Formula; Space group; Functional; Highest zone-centre line's slope with pressure [cm⁻¹ per GPa]; Highest zone-centre line's Grüneisen parameter; Highest Raman-active line's slope with pressure [cm⁻¹ per GPa]; Least Grüneisen parameter of a zone-centre line above 50 cm⁻¹; Bulk modulus under hydrostatic pressure [GPa]; Highest vibration at Γ, without the longitudinal shift [cm⁻¹]
Pd2FeSe2; #72; r²SCAN; 3.58; 1.02; 3.58; 1.02; 91; 321